crystal & symmetry & case & method & result \\
\hline
Al$_{9}$Mn$_{8}$Si$_{7}$ & #99 & double counting: fixed, kelvin: 300 & PBEsol+DMFT at 300 K with a fixed double counting & minimum of the magnetic-ion character at the VBM and at the CBM (DMFT, 0 if gapless or if the gap is set by a wide band) 0.0 % \\
CoB$_{2}$O$_{4}$ & #82 & double counting: following, kelvin: 600 & PBEsol+DMFT at 600 K & minimum of the magnetic-ion character at the VBM and at the CBM (DMFT, 0 if gapless or if the gap is set by a wide band) 93 %; mean persistent Co moment (DMFT) 2.9 Bohr magnetons \\
RhCo$_{2}$Mn$_{2}$Sb & #164 & double counting: fixed, kelvin: 600 & PBEsol+DMFT at 600 K with a fixed double counting & minimum of the magnetic-ion character at the VBM and at the CBM (DMFT, 0 if gapless or if the gap is set by a wide band) 0.0 % \\
TaTiO$_{4}$ & #65 & u: 5.1, double counting: following, kelvin: 600 & PBEsol+DMFT at 600 K with U = 5.1 eV & minimum of the magnetic-ion character at the VBM and at the CBM (DMFT, 0 if gapless or if the gap is set by a wide band) 0.0 % \\